With HISS + transition-state theory with r2SCAN prefactors, we obtain for hydrogen interstitial in low-density a-InGaZnO4 with a density of 5.53 g cm⁻³ (168-atom sample no. 8) (remark: a learned potential made the glass; the activation energy is too high, to judge by measurements) an activation energy of the defect's diffusivity (charge +1, 100 to 400 °C) of 1.57 eV and a log10 of the diffusivity's Arrhenius prefactor in cm²/s (charge +1, 100 to 400 °C) of -0.8. With HSE06 (relaxed in HSE06) + transition-state theory with r2SCAN prefactors, we obtain for V_O defect in amorphous In-Ga oxide, In/Ga = 1/5 (180-atom sample no. 2) (remark: a learned potential made the glass; not checked against measurements) an activation energy of the defect's diffusivity (charge +2, 100 to 400 °C) of 1.53 eV and a log10 of the diffusivity's Arrhenius prefactor in cm²/s (charge +2, 100 to 400 °C) of -2.1. Calculations on H at an interstitial site in amorphous In-Ga-Zn oxide (In:Ga:Zn = 4:1:1 at. ratio) (mean over samples) with HISS + transition-state theory with r2SCAN prefactors (remark: a learned potential made the glass; the activation energy is too high, to judge by measurements) yield an activation energy of the defect's diffusivity (charge +1, 100 to 400 °C) of 1.50 eV. With DD-PBE0 + transition-state theory with r2SCAN prefactors, we obtain for H_i in a-In-Ga-O (In:Ga = 1:1) (180-atom sample no. 3) (remark: a learned potential made the glass; the activation energy is too high, to judge by measurements) an activation energy of the defect's diffusivity (charge +1, 100 to 400 °C) of 1.44 eV and a log10 of the diffusivity's Arrhenius prefactor in cm²/s (charge +1, 100 to 400 °C) of -0.6.